Calculated properties

Crystal; Space group; System; Method; Remark; Result
wurtzite GaN; P63mc; Sc on Ga's site next to a vacancy of Ga, net spin 2 μB at charge +1 and 3 μB at charge 0; DFT-r2SCAN; "may be a broken-symmetry spin state; the spin is unsure; the pair isn't bound at some charges; one charge would lose its carrier to a band; such values missed their lab check"; "Franck–Condon energy E_FC in final charge state +1, from the ground-state geometry of initial charge state 0 0.31 eV; Huang–Rhys factor for lattice relaxation after the charge-state change 0 → +1, evaluated in charge state +1 6.9; 1D effective phonon energy ħΩ, charge +1, +1/0 CCD 31 meV; Franck–Condon energy E_FC in final charge state 0, from the ground-state geometry of initial charge state +1 0.31 eV; Huang–Rhys factor for lattice relaxation after the charge-state change +1 → 0, evaluated in charge state 0 7.0; 1D effective phonon energy ħΩ, charge 0, +1/0 CCD 30 meV"
zinc-blende AlAs; F-43m; N on As's site, with the pure elements as reservoirs; r2SCAN with HSE06 band edges; not checked against measurements; "formation energy with the Fermi level at midgap 0.25 eV; equilibrium charge state for a mid-gap Fermi level 0.00 e"
aqueous-phase [TeCl₂(OH)₂(H₂O)]; -; distorted square pyramidal, singlet; ωB97M-V/SMD//B3LYP-D4 with no outer waters; -; "Te charge in Knizia's intrinsic atomic orbital scheme 1.91 e; average intrinsic atomic orbital (IAO) charge per Cl ligand -0.55 e; average IAO charge per hydroxide ligand -0.45 e; aqua ligand charge (IAO) 0.08 e; charge of the most positive hydrogen atom in the intrinsic atomic orbital basis 0.427 e"
m-HfO₂(-111) surface with mixed hydroxylation, 2.3 bridging and 2.3 terminal OH per nm²; -; reaction O-H* + SiH2(NEt2)2 → O-SiH2(NEt2)* + HNEt2 (first ligand exchange), 1.31 nm² cell; rev-vdW-DF2//r2SCAN+rVV10; "not checked against measurements; the by-product is still bonded; the reference surface relaxed to a lower form"; "reaction energy from separated reactants to adsorbed products, before desorption -1.01 eV; product desorption energy 0.88 eV"
hydroxylated MgO(111), with 13.1 bridging OH per nm²; -; band of the symmetric Mo-O stretch of O bonded to Mo (one mode per cell) at the reacting site after the step O-H* + MoO2Cl2 → O-MoO2Cl* + HCl, 0.9 nm² cell; DFT-PBEsol; "not checked against measurements; the product may have lower forms"; infrared band strength per cell for out-of-plane polarisation 19 km/mol
interstitial O in a stack of amorphous HfO2 and amorphous SiO2 between TiN(001) electrodes with 1.7 more O per nm²; -; 3.2 Å inside the electrode from interface 1 (with the amorphous HfO2), 8.6×10¹³ per cm²; DFT-PBEsol; "one site in one model; only its sign was checked against measurements"; shift in electron barrier height (positive if the EWF increases) -0.03 eV
a single In adatom on bare InAs(110); -; -; transition-state theory on rev-vdW-DF2 with r2SCAN+rVV10's prefactor; the same calculation in r2SCAN+rVV10 missed its lab check on barriers; "k_hop per path along the easiest direction (T = 25 °C) 1.9e+09 s⁻¹; k_hop per path along the easiest direction (T = 100 °C) 7e+09 s⁻¹; k_hop per path along the easiest direction (T = 250 °C) 3.2e+10 s⁻¹"
amorphous Si₃N₄ surface with 4.3 NH₂ nm⁻² and 4.3 NH nm⁻²; -; reaction Mo(MeCp)(CO)2(NO) → Mo(MeCp)(CO)(NO)* + CO (Mo(MeCp)(CO)2(NO) = dicarbonyl(methylcyclopentadienyl)(nitrosyl)molybdenum), 1.16 nm² cell, gas at 10 Pa; transition-state theory on rev-vdW-DF2//r2SCAN+rVV10; "this method missed its lab check on sticking probabilities; its edge-sharing tetrahedra may be unusually reactive; one patch of a glass that a learned potential made; the slab has a lower form"; "Arrhenius activation energy E_a with the adsorbed state as initial state, T = 250 °C 1.27 eV; lg(k/s⁻¹) for the reaction starting from the adsorbed state, 250 °C 0.3; log10(k_rev/s⁻¹) at 250 °C 7.4; log10 of the probability of reaction per gas-surface collision at 250 °C -11.5"
Br atom elimination from GeHBr₃ upon gas-phase electron capture to leave the GeHBr₂⁻ anion; -; -; PBE0-D3(BJ)//ωB97X-D3(BJ); not checked against measurements; E_th (thermochemical, 0 K) 0.22 eV
O-deficient, Mg-doped monoclinic HfO₂ (P21/c), 3.12% of cation sites holding Mg and 1.56% of O sites empty for charge neutrality; -; clamped to the polar phase's (001) plane at -3% biaxial strain, in its own lowest orientation, one quasi-random Hf31MgO63 cell; DFT-r2SCAN; not checked against measurements; "pseudocubic lattice parameter, shortest axis 4.877 Å; intermediate pseudocubic lattice constant 5.082 Å; longest pseudocubic lattice parameter 5.406 Å"
gaseous CFI⁺; -; doublet, cation of: fluoroiodomethylene; ωB97X-D3(BJ); -; "carbon–fluorine distance 1.232 Å; carbon–iodine distance 1.962 Å; fluorine–carbon–iodine angle 131 degrees"
single Sn atom adsorbed on the pristine β-Mo₂N(001) surface; -; unreacted with the surface; RPBE; the same calculation in r2SCAN+rVV10 missed its lab check; E_bind vs. free atom (> 0 if bound) 3.52 eV
amorphous oxide with a metal composition of In:Ga:Zn = 2:1:3; -; "O atom (bonded to 1 In, 1 Ga and 2 Zn; 3.95 Å from the defect) at interstitial H (charge +1; as a hydroxyl; nearest metals Zn at 2.5 Å, Zn at 2.5 Å, In at 2.7 Å, Zn at 2.7 Å and In at 3.0 Å)"; DFT-r2SCAN; "not checked against measurements; a learned potential made the glass; without the cell's charged background, about 0.2 eV higher per unit of positive charge; with the core hole its sign may differ"; "initial-state O 1s core-level shift (CLS) from the mean O binding energy in the defect-free film 0.62 eV; initial-state chemical shift of the O 1s XPS binding energy from the same atom's defect-free value -0.01 eV"
am-SiO₂ with a surface concentration of 4.1 Si-CH₃ moieties per nm²; -; Cl atom (bonded to Si of the surface) of reacted HfCl4 (split into Cl3Hf (on O) and Cl (on Si)), coverage 0.69 per nm²; HSE06 ΔSCF on r2SCAN+rVV10 geometries; "not checked against measurements; one small patch, and a learned potential made the glass; other products may be lower"; ΔE_B(Cl 2p3/2) relative to Hf-bonded Cl in HfCl₄ gas -1.46 eV
a 5-atom Ru cluster on bare RuO2(110); -; lowest flat-lying form; DFT-PBEsol; the slab's magnetism may be an artefact; "shortest Ru-Ru distance in the cluster 2.33 Å; minimum distance to surface O atoms 1.95 Å; Σq_Bader over the cluster atoms 2.31 e; total Hirshfeld spin moment of the cluster 0.8 Bohr magnetons; binding energy of the cluster to the surface, relative to the free cluster in the same frozen geometry (positive if bound) 13.49 eV"
dissociation of [BiF(H₂O)₇]²⁺ into [BiF(OH)(H₂O)₃]⁺, H⁺ and 3 H₂O in water; -; -; PBE0-D3(BJ)/SMD//B3LYP-D4 with no outer waters and a literature proton hydration energy; "the same calculation in ωB97M-V/SMD missed its lab check; the method's mean absolute error on like measurements is 4.1 log units"; pK_a at 25 °C -1.0